ZnInGaO4 (space group R3m), Sc on Ga's site, ordered model, neutral
functional: HSE06
distance between Sc and its 3 nearest O neighbours: 2.00 Å
Sc–O bond-stretching stiffness for each of the 3 O atoms closest to Sc: 9.2 eV/Å²
scandium–oxygen separation for the 4th to 5th closest neighbouring oxygen atoms: 2.07 Å
radial spring constant between scandium and the 4th to 5th closest oxygen atoms: 5.2 eV/Å²